Computed values

| Formula | Case | Theory | Remark | Integrated IR absorption intensity per cell, summed over both in-plane polarisations [km/mol] |
|---|---|---|---|---|
| hydroxylated (101) face of α-cristobalite SiO2 with 4.9 OH nm⁻² present as single silanols | band of the antisymmetric C-H stretch of CH3 bonded to Si (6 modes per cell) at the reacting site before the step O-SiMe3* + HfCl4 → O-HfCl3* + SiMe3Cl (earlier: SiMe3(NMe2) binds at O-H and loses NMe2 as HNMe2), supercell cross-section 1.6 nm² | GGA-PBEsol | not checked against measurements; rough, from few k-points | 15 |